{"compound": "L12 ZnPt3", "system": "cell parameters taken from MnPt3", "method": "DFT (PBEsol)", "computed VBM–CBM gap [eV]": 0.00}
{"compound": "SrGa2Al2", "space_group": "#44", "method": "r2SCAN+D3(BJ)", "computed VBM–CBM gap [eV]": 0.00}
{"compound": "W2Se3Te", "space_group": "#31", "method": "HSEsol", "computed VBM–CBM gap [eV]": 1.30}
{"compound": "VNbO4", "space_group": "#4", "system": "magnetic ordering: ferromagnetic", "method": "r2SCAN meta-GGA", "computed VBM–CBM gap [eV]": 0.00}
{"compound": "Cu4TiS4", "space_group": "I-42m", "system": "at 20 GPa", "method": "DFT (PBEsol)", "computed VBM–CBM gap [eV]": 1.40}
{"compound": "NaHF2", "space_group": "R-3m", "system": "-3.6% uniaxial strain along [0001]", "method": "DFT (PBE)", "computed VBM–CBM gap [eV]": 6.90}
{"compound": "Cr2MoN3", "space_group": "#164", "method": "DFT (PBEsol)", "computed VBM–CBM gap [eV]": 0.00}
{"compound": "Na4TiP2O9", "space_group": "#67", "system": "[001] axis strained uniaxially by +1%", "method": "HSEsol", "computed VBM–CBM gap [eV]": 4.51}
{"compound": "InAlO3", "space_group": "P63/mmc", "system": "+0.5% biaxial strain in the (0001) plane", "method": "HSE06@PBE", "computed VBM–CBM gap [eV]": 3.94}
{"compound": "Bi2O3", "space_group": "#227", "method": "HSE06@PBE", "computed VBM–CBM gap [eV]": 3.89, "lab value": "Bi2O3 (cubic): band gap 2.9 eV (300 K, approximate)"}
{"compound": "RuSi2", "space_group": "#225", "system": "cell parameters taken from CoSi2", "method": "DFT (PBE)", "computed VBM–CBM gap [eV]": 0.00}
{"compound": "AlGaS3", "space_group": "#161", "method": "HSE06@PBE", "computed VBM–CBM gap [eV]": 2.26}
{"compound": "K2ZrWO6", "space_group": "#123", "system": "ε_biax = -2.4% in the (100) plane", "method": "DFT (PBE)", "computed VBM–CBM gap [eV]": 0.00}
{"compound": "GaS", "space_group": "#186", "method": "optB88-vdW", "computed VBM–CBM gap [eV]": 1.55, "lab value": "GaS (phase not stated): band gap 2.5 eV (indirect, bulk)"}
{"compound": "Cd2BiAsSe6", "space_group": "P31m", "method": "HSE06 hybrid DFT", "computed VBM–CBM gap [eV]": 0.00}
{"compound": "W2MoSi6", "space_group": "C222", "system": "+1% biaxial strain in the (001) plane, other dimensions held", "method": "DFT (PBEsol)", "computed VBM–CBM gap [eV]": 0.00}
{"compound": "MgCdSSe", "space_group": "P3m1", "system": "+3.6% uniaxial strain along [11-20]", "method": "GLLB-SC", "computed VBM–CBM gap [eV]": 3.07}
{"compound": "Mo3NbSe8", "space_group": "#25", "method": "DFT-LDA", "computed VBM–CBM gap [eV]": 0.00}
{"compound": "VNiP", "space_group": "F-43m", "method": "DFT (PBEsol)", "computed VBM–CBM gap [eV]": 0.00}
{"compound": "Mn2STe", "space_group": "#166", "system": "[0001] axis strained uniaxially by -2.4%", "method": "DFT (PBEsol)", "computed VBM–CBM gap [eV]": 0.00}
{"compound": "ZnSiO3", "space_group": "#72", "system": "ε_biax = +3% in the (001) plane", "method": "HSE06@PBE", "computed VBM–CBM gap [eV]": 5.32}
{"compound": "In6O", "space_group": "#166", "method": "DFT-LDA", "computed VBM–CBM gap [eV]": 0.00}
{"compound": "MoSe2", "system": "2D form, biaxially strained in plane by +1%", "method": "DFT (PBEsol)", "computed VBM–CBM gap [eV]": 1.47}
{"compound": "ZrS2", "space_group": "#137", "method": "HSE06@PBE", "computed VBM–CBM gap [eV]": 1.94, "lab value": "ZrS2 (1T, P-3m1): band gap 1.68 eV"}